baddeleyite-type HfO2, Vac_O–Vac_O pair, charge -1, spin 1/2, on the O site with 4 Hf at a mean 2.20 Å and the O site with 4 Hf at a mean 2.20 Å, about Ci symmetry, nucleus: Hf with 6 O at 2.05 to 2.26 Å, 3.42 Å from the atom with the most spin, mean of 2 alike by DFT-HSE06 (remark: hardly checked against measurements for such a metal; the orbital term is left out, and may be large; the isotropic part lacks core polarization) -> isotropic component of the ¹⁷⁷Hf hyperfine tensor 4.16 MHz, axial part (A∥ − A_iso)/2 of the ¹⁷⁷Hf hyperfine tensor 1.27 MHz